Computed values

At the r²SCAN with HSE06 band edges level, a vanadium-on-Mg antisite in Mg<sub>2</sub>VN<sub>3</sub> (Cmc2<sub>1</sub>, orthorhombic) (remark: further charges may be stable) shows a zero-phonon line (ZPL) for hole capture at q = +1 of 1.63 eV, a Franck–Condon shift for hole capture at charge +1 of 0.50 eV, a mean phonon energy E<sub>ph</sub> for capture of a hole by the +1 charge state of 84 meV, a lower limit of the Huang-Rhys parameter for hole capture at q = +1 of 5.9, a classical hole capture barrier from the configuration coordinate diagram (initial charge +1) of 0.65 eV and an emission peak energy for radiative hole capture in charge state +1 of 1.14 eV. At the HSE level, interstitial H in CaHfS3 (Pnma) shows a (+/-) level relative to the valence band maximum of 2.06 eV and a (+/-) level's depth below the conduction band minimum of 0.28 eV. According to r²SCAN+rVV10, a Bi<sub>2</sub>MnTe<sub>4</sub>(0001) slab (R-3m, rhombohedral) (terminated by Te over Bi) has a Mn magnetic moment (topmost sites, within atomic spheres) of 4.47 μ_B. According to r²SCAN with HSE06 band edges, interstitial H (H<sub>i</sub>) in BaSbO<sub>2</sub>Cl (Cmcm, orthorhombic) (growth conditions most conducive to defect formation) has a formation energy with the Fermi level at midgap of 1.67 eV. At the r²SCAN level, a Pt<sub>3</sub>In<sub>2</sub>(0001) slab (P6<sub>3</sub>/mmc, hexagonal) (terminated by In over 3 Pt) shows a surface energy per unit area of 1.05 J/m^2. According to r²SCAN+rVV10 with HSE06 band edges, N on Se's site in Mg2CdSe3 (Cc) (site 4a at 0.37 0.26 0.63) has a number of unpaired electrons in the +2 charge state of 1, a number of unpaired electrons in the +1 charge state of 0.00, a number of unpaired electrons in the 0 charge state of 1 and a number of unpaired electrons in the -1 charge state of 0.00. According to r²SCAN, a cubic BaVO<sub>3</sub>(100) slab (terminated by a half-occupied layer of VO<sub>2</sub> over BaO) has a V surface-atom displacement along the outward normal, referenced to the slab center of -0.01 Å and an O surface-atom displacement along the outward normal, referenced to the slab center of 0.16 Å. According to r²SCAN+rVV10, a BaSe<sub>2</sub>(111) slab (C2/c, monoclinic) (terminated by Se over Ba, Se and Se, from the bulk band edges) has an EA of 3.70 eV. According to r²SCAN, a ScZr<sub>2</sub>N<sub>3</sub>(10-11) slab (P-3m1, trigonal) (terminated by a half-occupied layer of N over Zr, N and Sc) has a surface energy per unit area of 2.01 J/m^2. At the HSE level, a Cu<sub>2</sub>MoO<sub>4</sub>(001) slab (Fddd, orthorhombic) (terminated by Cu over 2 O, from the bulk band edges) shows an EA of 3.50 eV. At the HSE level, diffusion of interstitial B in zinc-blende AlAs (F-43m, cubic) (charge state -1) shows a 3D migration barrier of 0.42 eV. According to HSE, a normal spinel MgIn<sub>2</sub>O<sub>4</sub>(110) slab (terminated by a half-occupied layer of InO<sub>2</sub> over MgInO<sub>2</sub>, from the bulk band edges) has an ionization energy of 7.64 eV. According to r²SCAN, a ZrGe<sub>2</sub>O<sub>6</sub>(110) slab (C2/c, monoclinic) (terminated by GeO<sub>2</sub> over O, from the bulk band edges) has an EA of 3.46 eV. According to r²SCAN, the (10-10) surface of CaGe2 (P63mc) (ending in half a plane of Ge over CaGe) has an electron work function of 3.80 eV. According to r²SCAN+rVV10, a random alloy of Mg<sub>0.625</sub>Zn<sub>0.375</sub>Se (P6<sub>3</sub>mc, hexagonal) has an alloy mixing energy E<sub>mix</sub> of 13.0 meV per atom, an interaction parameter Ω of 0.111 eV per shared site, a mass density of 3.99 g/cm3 and an excess volume over the linear Vegard interpolation between end members of 0.0 %. At the r²SCAN level, LaSbO<sub>4</sub> (P2<sub>1</sub>/c, monoclinic) shows a hull distance of 0.0 meV per atom, an E<sub>coh</sub> per atom of 5.55 eV/atom, a mass density of 6.06 g/cm3 and a formation energy with SOC of -2.574 eV/atom. At the HSE level, a Mn dopant on a vanadium site (Mn<sub>V</sub>) in V<sub>2</sub>O<sub>5</sub> (Cc, monoclinic) (4a site at (0, 0.13, 0)) (remark: further charges may be stable) shows a (2+/+) level relative to the valence band maximum of 1.07 eV, a (2+/+) level's depth below the conduction band minimum of 1.91 eV, a (+/0) level relative to the valence band maximum of 1.28 eV, a (+/0) level's depth below the conduction band minimum of 1.70 eV, a (0/2-) level relative to the valence band maximum of 2.09 eV and a (0/2-) level's depth below the conduction band minimum of 0.88 eV. At the r²SCAN+U level, the (001) surface of K2NiZr2F12·6H2O (P21/c) (ending in H over 2 F) shows a surface energy per unit area of 0.36 J/m^2. According to r²SCAN, a Tm<sub>2</sub>OS<sub>2</sub>(10-2) slab (P2<sub>1</sub>/c, monoclinic) (terminated by S over Tm) has a surface energy per unit area of 0.83 J/m^2. According to r²SCAN, a RbMg<sub>4</sub>Mn<sub>6</sub>O<sub>15</sub>(110) slab (Im-3m, cubic) (terminated by RbMg<sub>2</sub>O<sub>3</sub> over 2 Mn) has an electron work function of 2.72 eV. According to r²SCAN, a self-trapped electron in antifluorite Mg2Sn (Fm-3m) (remark: no self-trapped carrier was found) has a self-trapping energy E<sub>ST</sub> of 0.00 eV. At the r²SCAN+rVV10 with HSE06 band edges level, a N dopant on a S site (N<sub>S</sub>) in 2H-SnS<sub>2</sub> (P-3m1, trigonal) (growth conditions most conducive to defect formation) shows a defect formation energy at the valence band maximum (q = +2) of 1.79 eV, a defect formation energy at the valence band maximum (q = 0) of 3.20 eV and a defect formation energy at the valence band maximum (q = -1) of 4.55 eV. At the r²SCAN+rVV10 level, hexagonal GeSb<sub>2</sub>Te<sub>4</sub> shows a hull distance of 8 meV per atom, an E<sub>coh</sub> per atom of 2.91 eV/atom, a mass density of 6.33 g/cm3 and a formation energy with SOC of -0.096 eV/atom. Measurements on it find a density of 6.467 g/cm³ (stable, layered, calculated from lattice parameters) and a formation enthalpy of -79.14 kJ/mol (layered tetradymite-like, 298 K, silver-saturated, extrapolated from 455-505 K, EMF of galvanic cells). At the r²SCAN with HSE06 band edges level, interstitial H (H<sub>i</sub>) in MgTe<sub>2</sub>O<sub>5</sub> (Pbcn, orthorhombic) (remark: further charges may be stable) shows a (+/-) level relative to the valence band maximum of 2.04 eV and a (+/-) level's depth below the conduction band minimum of 1.33 eV.